{"formula": "gas-phase ion-pair formation e⁻ + AlMe(OtBu) → AlMe⁺ + OtBu⁻ + e⁻", "xc": "CCSD(T)//ωB97X-D3(BJ)", "remark": "not checked against measurements", "thermochemical threshold energy at 0 K [eV]": 9.43}
{"formula": "gas-phase dissociative electron attachment e⁻ + ZnMe(iPr) → Zn(iPr)⁻ + CH3", "xc": "ωB97M-V//ωB97X-D3(BJ)", "remark": "not checked against measurements", "thermochemical threshold energy at 0 K [eV]": 2.23}
{"formula": "the gas-phase dissociative ionization e⁻ + MoCpCl(CO) → MoCp(CO) + Cl⁺ + 2 e⁻", "xc": "r²SCAN-D4//ωB97X-D3(BJ)", "remark": "not checked against measurements; a ground state's spin is unsure", "thermochemical threshold energy at 0 K [eV]": 17.67}
{"formula": "electron-impact ion-pair formation from gas-phase IF2 giving IF⁺ and F⁻", "xc": "ωB97M-V//ωB97X-D3(BJ)", "remark": "not checked against measurements", "thermochemical threshold energy at 0 K [eV]": 9.10}
{"formula": "gas-phase dissociative electron attachment e⁻ + Si(vinyl)Cl2 → Si(vinyl)Cl + Cl⁻", "xc": "CCSD(T)//ωB97X-D3(BJ)", "remark": "not checked against measurements", "thermochemical threshold energy at 0 K [eV]": -0.35}
{"formula": "gas-phase ion-pair formation e⁻ + AlMe(acac) → Al(acac)⁺ + CH3⁻ + e⁻", "case": "acac: acetylacetonato", "xc": "PBE0-D3(BJ)//ωB97X-D3(BJ)", "remark": "not checked against measurements", "thermochemical threshold energy at 0 K [eV]": 8.74}
{"formula": "gas-phase dissociative ionization e⁻ + InMeBr → InBr⁺ + CH3 + 2 e⁻", "xc": "PBE0-D3(BJ)//ωB97X-D3(BJ)", "remark": "not checked against measurements", "thermochemical threshold energy at 0 K [eV]": 9.79}
{"formula": "gas-phase dissociative electron attachment e⁻ + AlH3(NHMe2) → AlH2(NHMe2) + H⁻", "xc": "ωB97M-V//ωB97X-D3(BJ)", "remark": "not checked against measurements", "thermochemical threshold energy at 0 K [eV]": 3.09}
{"formula": "gas-phase dissociative ionization e⁻ + GeCl2(OMe) → GeCl2⁺ + OCH3 + 2 e⁻", "xc": "ωB97M-V//ωB97X-D3(BJ)", "remark": "not checked against measurements", "thermochemical threshold energy at 0 K [eV]": 11.71}
{"formula": "reaction RhClBr(g) + e⁻ → RhCl⁻(g) + Br(g)", "xc": "B2GP-PLYP-D3(BJ)//ωB97X-D3(BJ)", "remark": "not checked against measurements", "thermochemical threshold energy at 0 K [eV]": 1.08}
{"formula": "gas-phase dissociative electron attachment e⁻ + i-C3F7 → CF3CF + CF3⁻", "case": "parent molecule: heptafluoroisopropyl radical", "xc": "r²SCAN-D4//ωB97X-D3(BJ)", "remark": "not checked against measurements", "thermochemical threshold energy at 0 K [eV]": 2.41}
{"formula": "gas-phase DEA pathway of GeCl3(NSi2H6) with GeCl3⁻ as the ionic fragment and NSi2H6 as the neutral fragment", "xc": "PBE0-D3(BJ)//ωB97X-D3(BJ)", "remark": "not checked against measurements", "thermochemical threshold energy at 0 K [eV]": -0.06}
{"formula": "electron ionization of gaseous Ni(CO)2(PF3) with neutral loss of Ni(CO)(PF3) to leave CO⁺ and 2 free electrons", "xc": "B2GP-PLYP-D3(BJ)//ωB97X-D3(BJ)", "remark": "not checked against measurements", "thermochemical threshold energy at 0 K [eV]": 15.88}
{"formula": "gas-phase DEA pathway of TeH(SH) with TeH⁻ as the ionic fragment and SH as the neutral fragment", "xc": "PBE0-D3(BJ)//ωB97X-D3(BJ)", "remark": "not checked against measurements", "thermochemical threshold energy at 0 K [eV]": 0.18}
{"formula": "the gas-phase dissociative electron attachment e⁻ + nPrNH2 → CH3CH2CH2NH + H⁻", "case": "parent molecule: propylamine", "xc": "CCSD(T)//ωB97X-D3(BJ)", "remark": "not checked against measurements", "thermochemical threshold energy at 0 K [eV]": 3.48}
{"formula": "gas-phase dissociative electron attachment e⁻ + GaH3(NCMe) → GaH3⁻ + MeCN", "case": "NCMe: acetonitrile", "xc": "PBE0-D3(BJ)//ωB97X-D3(BJ)", "remark": "not checked against measurements", "thermochemical threshold energy at 0 K [eV]": 0.24}
{"formula": "gas-phase dissociative electron attachment e⁻ + SnMe2F → SnMeF⁻ + CH3", "xc": "CCSD(T)//ωB97X-D3(BJ)", "remark": "not checked against measurements", "thermochemical threshold energy at 0 K [eV]": 0.36}
{"formula": "gas-phase ion-pair formation e⁻ + AlMe2(hfac) → AlMe2⁺ + hfac⁻ + e⁻", "case": "hfac: hexafluoroacetylacetonato", "xc": "PBE0-D3(BJ)//ωB97X-D3(BJ)", "remark": "not checked against measurements", "thermochemical threshold energy at 0 K [eV]": 8.05}
{"formula": "the gas-phase ion-pair formation e⁻ + NbI → Nb⁺ + I⁻ + e⁻", "xc": "ωB97M-V//ωB97X-D3(BJ)", "remark": "not checked against measurements; an atom's spin-orbit lowering may be too small", "thermochemical threshold energy at 0 K [eV]": 6.76}
{"formula": "the gas-phase dissociative electron attachment e⁻ + BMeBr2 → BBr2⁻ + CH3", "xc": "B2GP-PLYP-D3(BJ)//ωB97X-D3(BJ)", "remark": "not checked against measurements", "thermochemical threshold energy at 0 K [eV]": 2.89}
{"formula": "gas-phase dissociative electron attachment e⁻ + SnCp(OH) → Sn(OH)⁻ + Cp", "xc": "B2GP-PLYP-D3(BJ)//ωB97X-D3(BJ)", "remark": "not checked against measurements", "thermochemical threshold energy at 0 K [eV]": 2.03}
{"formula": "gas-phase dissociative ionization e⁻ + Cu(acac)(PF3) → Cu(acac)⁺ + PF3 + 2 e⁻", "case": "acac: acetylacetonato", "xc": "r²SCAN-D4//ωB97X-D3(BJ)", "remark": "not checked against measurements; the double hybrid and the other functionals disagree", "thermochemical threshold energy at 0 K [eV]": 9.08}
{"formula": "dissociative electron ionisation of an isolated SiHBr2I molecule into SiHBrI⁺, atomic bromine and 2 outgoing electrons", "xc": "ωB97M-V//ωB97X-D3(BJ)", "remark": "not checked against measurements", "thermochemical threshold energy at 0 K [eV]": 11.23}
{"formula": "gas-phase dissociative electron attachment e⁻ + SnH3(NHtBu) → SnH2(NHtBu)⁻ + H", "xc": "r²SCAN-D4//ωB97X-D3(BJ)", "remark": "not checked against measurements", "thermochemical threshold energy at 0 K [eV]": 1.11}
{"formula": "gas-phase dissociative ionization e⁻ + Mo(O)EtCl → MoEtCl⁺ + O + 2 e⁻", "xc": "ωB97M-V//ωB97X-D3(BJ)", "remark": "not checked against measurements; unsure, as CCSD(T) disagrees; a ground state's spin is unsure", "thermochemical threshold energy at 0 K [eV]": 13.87}
{"formula": "the gas-phase ion-pair formation e⁻ + Ir(hfac)(cod) → Ir(hfac)⁻ + cod⁺ + e⁻", "case": "cod: 1,5-cyclooctadiene, hfac: hexafluoroacetylacetonato", "xc": "B2GP-PLYP-D3(BJ)//ωB97X-D3(BJ)", "remark": "not checked against measurements; the double hybrid and the other functionals disagree", "thermochemical threshold energy at 0 K [eV]": 12.56}
{"formula": "process e⁻ + HfCl3(NCO) → HfCl3 + NCO⁻ (dissociative attachment, gas phase)", "xc": "B2GP-PLYP-D3(BJ)//ωB97X-D3(BJ)", "remark": "not checked against measurements", "thermochemical threshold energy at 0 K [eV]": 2.03}
{"formula": "the gas-phase ion-pair formation e⁻ + ClCN → CN⁻ + Cl⁺ + e⁻", "case": "parent molecule: cyanogen chloride", "xc": "B2GP-PLYP-D3(BJ)//ωB97X-D3(BJ)", "remark": "not checked against measurements", "thermochemical threshold energy at 0 K [eV]": 13.37}
{"formula": "gas-phase dissociative ionization e⁻ + Co(CO)(NO)(SMe2) → Co(CO)(NO) + Me2S⁺ + 2 e⁻", "xc": "PBE0-D3(BJ)//ωB97X-D3(BJ)", "remark": "not checked against measurements", "thermochemical threshold energy at 0 K [eV]": 9.70}
{"formula": "gas-phase dissociative ionization e⁻ + Ti(MeCp)I3 → TiI3 + MeCp⁺ + 2 e⁻", "xc": "B2GP-PLYP-D3(BJ)//ωB97X-D3(BJ)", "remark": "not checked against measurements; the double hybrid and the other functionals disagree; a ground state's spin is unsure", "thermochemical threshold energy at 0 K [eV]": 11.83}
{"formula": "gas-phase dissociative ionization e⁻ + SiI(NMe2) → SiI + NMe2⁺ + 2 e⁻", "xc": "B2GP-PLYP-D3(BJ)//ωB97X-D3(BJ)", "remark": "not checked against measurements; a ground state's spin is unsure; the ion is taken intact, though it has a lower isomer", "thermochemical threshold energy at 0 K [eV]": 12.73}
{"formula": "the gas-phase ion-pair formation e⁻ + PtO(OH) → Pt(OH)⁺ + O⁻ + e⁻", "xc": "CCSD(T)//ωB97X-D3(BJ)", "remark": "not checked against measurements; some of this molecule's thresholds have a large triples correction; spin-contaminated", "thermochemical threshold energy at 0 K [eV]": 12.37}